Within PET-OMat-S (machine-learned potential), Hf2FeCo3 [P63/mmc] is found to have a lowest zone-center optical phonon frequency (negative if imaginary) of 63.20 1/cm.
FeIr2Al4 [P4/mmm] was studied in SCAN, where its D(E) averaged from about 0.4 eV below to about 0.4 eV above EF equals 0.276 states/eV per atom.
Within HLE17, thortveitite-type Sc2Si2O7 is found to have an electron effective mass m* of 2.94 m_e.
TiWNi2Si2 [P21/m] was studied in DFT-r2SCAN, where its D(E) averaged from about 0.4 eV below to about 0.4 eV above EF equals 0.587 states/eV per atom.
Within DFT-r2SCAN, MgZn4Se4Te [Imm2] (-2.4% biaxial strain in the (001) plane) is found to have a first-shell Zn bond distance (max.) of 2.592 angstrom and an out-of-plane strain ε⊥ for the (001) orientation of 2.767 %.
Zr3Ti3Sn2Pb intermetallic [P-62m] was studied in DFT-HSE06, where its calculated electronic band gap equals 0.0 eV.
ordered Cd0.5Hg0.5S [R3m] (+0.75% biaxial strain in the (10-10) plane) was studied in mBEEF, where its mean atomic volume equals 26 Å^3/atom.
SrRh2SiGe [Cm] was studied in DFT-r2SCAN, where its a-axis length equals 10.77 angstrom, its lattice constant b equals 5.870 angstrom, its unit-cell edge length c equals 10.33 angstrom, its calculated density equals 7.053 g/cc, its avg. NN distance rNN equals 2.557 angstrom and its conventional unit-cell parameter β equals 121.4 °.
ordered Rb0.5K0.5C [Pmmn] was studied in DFT-r2SCAN, where its mean atomic volume equals 26 Å^3/atom.
the iron silicide Fe5Si [P4/mmm] was studied in PET-OMat-S (machine-learned potential), where its incompressibility equals 137 GPa.
Within PET-MAD-S 1.6 (machine-learned potential), CaAgTeF [P4/nmm] (-0.5% uniaxial strain along [001]) is found to have a mean atomic volume of 21 Å^3/atom.
Within DFT-PBEsol, NbRuIr2 intermetallic [P4/mmm] is found to have a D(E) averaged from about 0.2 eV below to about 0.2 eV above EF of 0.661 states/eV per atom, an average Fermi velocity of 5.274 10⁵ m/s, a Voigt-Reuss-Hill Poisson ratio ν_VRH of 0.258, a polycrystalline longitudinal elastic wave velocity vl of 5.967 km/s, a transverse wave speed cT in a polycrystalline solid of 3.410 km/s and a Debye temperature from elastic wave velocities of 462.7 K.
Within HISS, IrCo5Ag2 intermetallic [Amm2] (-0.5% uniaxial strain along [001]) is found to have a calculated electronic band gap of 0.0 eV.
the nickel cobalt germanide NiCo4Ge2 [R-3m] (-1.5% biaxial strain in the (0001) plane) was studied in HISS, where its calculated electronic band gap equals 0.0 eV.
Within DFT-PBEsol, the cobalt nickel boride CoNiB2 [Amm2] is found to have an optical reflectance for 589 nm light of 55.30 %, a refractive index at 589 nm of 3.450, an absorption index k at 589 nm of 3.327, a refractive index at 193 nm of 2.035 and an absorption index k at 193 nm of 1.772.
Within HSE06+D3, C10H10F6ClN2P [C2/m] (+3% shear strain between [100] and [010]) (remark: doubtful: the differences between the cells may be largely numerical noise or rounding) is found to have a calculated smallest direct gap of 5.455 eV.
Within DFT-PBEsol, Mn2Fe3Pt3 intermetallic [R-3m] (on the lattice of Mn2Fe3Co3) is found to have a net magnetic moment μ of 0.2 μB per atom.
MnP-type MoAs (+1.5% uniaxial strain along [010]) was studied in HSEsol, where its D(E) averaged from about 0.2 eV below to about 0.2 eV above EF equals 0.345 states/eV per atom, its E(ε) − E(0) equals 2.362 meV atom⁻¹ and its uniaxial stress σ (positive in tension) equals 3.277 GPa.
Within HSE06+D3(BJ), C10H6O6 [C2/c] (remark: doubtful) is found to have a hole effective mass (harmonic mean over directions) of 4.065 m_e.
Within DFT-HSE06, the strontium lutetium hafnium oxide SrLu2HfO6 [R-3] (+2% biaxial strain in the (0001) plane) is found to have a mean atomic volume of 15 Å^3/atom.
Within DFT-r2SCAN, Ta2Co2AlBi intermetallic [I-42d] is found to have an E_form of -0.1 eV/atom.
Within rev-vdW-DF2, the sodium indium nickel fluoride Na2InNiF8 [P2/m] is found to have a calculated density of 3.844 g/cc, an avg. NN distance rNN of 1.979 angstrom, an a-axis length of 4.980 angstrom, a lattice constant b of 6.467 angstrom, a unit-cell edge length c of 4.986 angstrom and a conventional unit-cell parameter β of 91.89 °.
Within HSEsol, MnCo2In3 intermetallic [P4/mmm] (remark: doubtful) is found to have a mean atomic volume of 17 Å^3/atom.
ordered GaI0.5Br0.5 [C2/m] (-1.6% biaxial strain in the (001) plane) was studied in HSE06+D3, where its mean atomic volume equals 35 Å^3/atom.